DFT results

Task: estimate the PBEsol result for a Bi-on-Si substitution in monoclinic Pt<sub>3</sub>Si (substituted fraction x = 1/8).
Answer: density of states within about 0.4 eV of the Fermi level 0.345 states/eV per atom

Task: estimate the PBEsol result for a N-on-S substitution (site 2 of 2) in rhombohedral La<sub>8</sub>As<sub>3</sub>PS<sub>4</sub> (R-3m) (substituted fraction x = 1/8).
Answer: density of states within about 0.4 eV of the Fermi level 0.357 states/eV per atom

Task: estimate the HSE06 result for Ag5InSn (C2/c).
Answer: density of states within about 0.4 eV of the Fermi level 0.225 states/eV per atom

Task: estimate the BEEF-vdW result for orthorhombic lanthanum telluride La<sub>4</sub>Te<sub>7</sub> (Cmm2).
Answer: density of states within about 0.4 eV of the Fermi level 0.188 states/eV per atom

Q: What does PBEsol give for neutral antisite Si on the Mn sublattice (site 2 of 4) in cubic manganese silicide Mn<sub>13</sub>Si<sub>3</sub> (Pm-3m) (supercell of 32 atoms)?
A: The density of states within about 0.4 eV of the Fermi level is 1.058 states/eV per atom, the spin polarisation near the Fermi level is 48.73 %, the net spin moment of the cell is 11.09 μB and the largest spin moment on one atom is 2.110 μB.

Q: What does HSE06 give for a neutral Sb-on-Si antisite (site 2 of 2) in La5Si2Sb (Fmmm) (32-atom cell) (remark: doubtful: the cells may differ in a second way, such as a distortion that only some of them made, so their differences needn't come from the stated change)?
A: The density of states within about 0.4 eV of the Fermi level is 0.972 states/eV per atom.

Q: What does PBEsol give for a Sb-on-P substitution in orthorhombic scandium zirconium phosphide ScZr<sub>2</sub>P (Cmcm) (substituted fraction x = 1/6)?
A: The density of states within about 0.4 eV of the Fermi level is 0.896 states/eV per atom.

Task: estimate the r2SCAN+rVV10 result for Mo substituting for Mn in V2CrMn (P4/mmm) (1 in 8).
Answer: density of states within about 0.4 eV of the Fermi level 0.643 states/eV per atom

Task: estimate the r2SCAN result for a Mo-on-Ge substitution in L12 Fe<sub>3</sub>Ge (substituted fraction x = 1/8) (remark: doubtful).
Answer: density of states within about 0.4 eV of the Fermi level 0.591 states/eV per atom, spin polarisation near the Fermi level -16.60 % and largest spin moment on one atom 2.731 μB

Task: estimate the OFR2 result for orthorhombic iron cobalt silicide FeCo<sub>2</sub>Si<sub>2</sub> (Pmma).
Answer: density of states within about 0.4 eV of the Fermi level 0.681 states/eV per atom, spin polarisation near the Fermi level -23.45 % and largest spin moment on one atom 2.073 μB

Task: estimate the PBEsol result for an Ir-on-Rh substitution in cubic intermetallic Nb<sub>6</sub>MnRh (Pm-3) (substituted fraction x = 1/4).
Answer: density of states within about 0.4 eV of the Fermi level 0.902 states/eV per atom

Task: estimate the r2SCAN+rVV10 result for a neutral Co-on-Ga antisite (site 1 of 3) in MnCo3Ga2 (P-3m1) (36-atom cell).
Answer: density of states within about 0.4 eV of the Fermi level 0.586 states/eV per atom, spin polarisation near the Fermi level 7.68 %, net spin moment of the cell 35.57 μB and largest spin moment on one atom 3.218 μB

Q: What does HSE06 give for a W-on-Mo substitution (site 2 of 3) in tetragonal intermetallic TiNbMo<sub>6</sub> (P4/mmm) (substituted fraction x = 1/24)?
A: The density of states within about 0.4 eV of the Fermi level is 0.524 states/eV per atom.

Task: estimate the PBEsol result for a neutral Ge vacancy in Sn2GeSi (P63mc) (32-atom cell).
Answer: density of states within about 0.4 eV of the Fermi level 0.289 states/eV per atom

Task: estimate the HISS result for orthorhombic intermetallic RhNi<sub>5</sub>In<sub>3</sub>Sn<sub>3</sub> (Pmm2).
Answer: density of states within about 0.4 eV of the Fermi level 0.321 states/eV per atom

Task: estimate the WC result for orthorhombic intermetallic LaPdNi<sub>4</sub> (Cmmm).
Answer: density of states within about 0.4 eV of the Fermi level 1.261 states/eV per atom, spin polarisation near the Fermi level -29.13 % and largest spin moment on one atom 0.318 μB

Task: estimate the PBEsol result for a Zn-on-Al substitution in tetragonal intermetallic NiCu<sub>2</sub>Al (P4/mmm) (12.5% Zn-doped).
Answer: density of states within about 0.4 eV of the Fermi level 0.406 states/eV per atom

Q: What does r2SCAN give for Sr5Ga9 (C2/m)?
A: The density of states within about 0.4 eV of the Fermi level is 0.338 states/eV per atom.

Task: estimate the SG4 result for a Pt-on-Ag substitution (site 1 of 3) in orthorhombic intermetallic Sc<sub>6</sub>IrAg<sub>5</sub> (Immm) (substituted fraction x = 1/10).
Answer: density of states within about 0.4 eV of the Fermi level 0.776 states/eV per atom

Q: What does r2SCAN give for a Ga-on-Pd substitution in B2 PdAl (12.5% Ga-doped)?
A: The density of states within about 0.4 eV of the Fermi level is 0.255 states/eV per atom.

Task: estimate the HSE06 result for tetragonal strontium platinum gold germanide Sr<sub>2</sub>Pt<sub>3</sub>AuGe<sub>4</sub> (P-4m2).
Answer: density of states within about 0.4 eV of the Fermi level 0.346 states/eV per atom

Q: What does PBEsol give for tetragonal intermetallic NiAg<sub>2</sub>Al<sub>4</sub> (I4mm)?
A: The density of states within about 0.4 eV of the Fermi level is 0.389 states/eV per atom.

Task: estimate the r2SCAN result for hexagonal hafnium zirconium nitride HfZr<sub>3</sub>N<sub>4</sub> (P-6m2).
Answer: density of states within about 0.4 eV of the Fermi level 0.255 states/eV per atom

Task: estimate the optB88-vdW result for hexagonal zirconium zinc bismuth antimonide Zr<sub>6</sub>ZnBiSb (P-6).
Answer: density of states within about 0.4 eV of the Fermi level 0.791 states/eV per atom

Task: estimate the HSEsol result for neutral antisite Ti on the Au sublattice in tetragonal intermetallic TiPtAu (I4mm) (supercell of 27 atoms).
Answer: density of states within about 0.4 eV of the Fermi level 0.478 states/eV per atom

Q: What does HSE06 give for a Sb-on-S substitution in trigonal Nb<sub>2</sub>W<sub>2</sub>STe<sub>7</sub> (P3m1) (substituted fraction x = 1/4)?
A: The density of states within about 0.4 eV of the Fermi level is 0.399 states/eV per atom.

Task: estimate the vdW-DF result for rhombohedral intermetallic CaPdNi<sub>2</sub> (R-3m).
Answer: density of states within about 0.4 eV of the Fermi level 0.958 states/eV per atom, spin polarisation near the Fermi level -30.78 % and largest spin moment on one atom 0.358 μB

Q: What does PBEsol give for Ga substituting for Al (site 8 of 15) in Co4Al13 (Pnnm) (1 in 78)?
A: The density of states within about 0.4 eV of the Fermi level is 0.318 states/eV per atom.

Q: What does optB86b-vdW give for monoclinic Ba<sub>3</sub>Sr<sub>3</sub>Ir<sub>3</sub>AlGa<sub>2</sub> (Cm)?
A: The density of states within about 0.4 eV of the Fermi level is 0.840 states/eV per atom.

Task: estimate the r2SCAN result for a neutral missing Fe atom (4-fold site) in hexagonal zirconium iron phosphide ZrFe<sub>6</sub>P<sub>4</sub> (P-6m2) (supercell of 33 atoms).
Answer: density of states within about 0.4 eV of the Fermi level 0.658 states/eV per atom

Q: What does LDA give for ZrCoSi (Pnma)?
A: The density of states within about 0.4 eV of the Fermi level is 0.719 states/eV per atom.

Q: What does r2SCAN give for a Mo-on-Hf substitution (3-fold site) in hexagonal Hf<sub>4</sub>SeS (P-6m2) (substituted fraction x = 1/16)?
A: The density of states within about 0.4 eV of the Fermi level is 0.537 states/eV per atom.